Simulation summary

gaseous SnClBr2, name: dibromochlorotin
functional: binary-encounter-Bethe (BEB) theory on G0W0 levels//ωB97X-D3(BJ)
remark: not checked against measurements
electron-impact ionization rate coefficient (Maxwellian electrons, kT = 2 eV): 4.9e-16 m³/s
electron-impact ionization rate coefficient (Maxwellian electrons, kT = 3 eV): 4.1e-15 m³/s
electron-impact ionization rate coefficient (Maxwellian electrons, kT = 5 eV): 2.7e-14 m³/s
electron-impact ionization rate coefficient (Maxwellian electrons, kT = 10 eV): 1.3e-13 m³/s

amorphous InZnO_x (In/Zn = 1/2), Zn atom (bonded to 4 O; 3.41 Å from the defect) at an O vacancy holding two H (charge 0; as two H on metals; the missing O was bonded to 1 In and 3 Zn; nearest metals Zn at 1.9 Å, Zn at 2.0 Å, In at 2.1 Å, Zn at 2.7 Å and Zn at 2.9 Å)
functional: r²SCAN
remark: such values missed their lab check; a learned potential made the glass
quadrupole coupling C_Q of ⁶⁷Zn: 19.8 MHz
field-gradient asymmetry η: 0.09